DFT results

wurtzite-type Al₀.₆₇Sc₀.₃₃N(0001) capacitor with Ti-terminated TiN(111) electrodes at zero bias, 8 cation planes thick, ordered alloy with zigzag chains of the rarer cation, rock-salt TiN strained to fit the film, abrupt single-domain model, with 1 N removed and 1 O added for each outermost cation at its top interface, polarized toward the top interface, at the interface that the polarization points toward by r²SCAN+rVV10 (remark: not checked against measurements; the electrode is strained by up to 5.6%) => areal density of contacts from the film's Al to the electrode's Ti 21.7 per nm², shortest length of contacts from the film's Al to the electrode's Ti 2.67 Å, mean length of contacts from the film's Al to the electrode's Ti 2.89 Å, areal density of contacts from the film's Sc to the electrode's Ti 14.5 per nm², shortest length of contacts from the film's Sc to the electrode's Ti 2.79 Å, mean length of contacts from the film's Sc to the electrode's Ti 3.35 Å